When monoclinic As2CsInMg (010) [C2/m] (8.8 Å thin film) is calculated with HSE06, the VBM depth below vacuum is 4.0 eV.

When the (010) surface of InAl3P2As2 [Cm] (4.0 Å film) is calculated with r2SCAN+D3(BJ), the VBM depth below vacuum is 5.9 eV.

We ran HSE06 on monoclinic Bi2O6S (001) [C2/c] (7.8 Å thin film) and found that its VBM depth below vacuum is 7.1 eV.

We ran TPSS on β-BH4Na (110) [P42/nmc] (9.0 Å thin film) and found that its VBM depth below vacuum is 7.3 eV.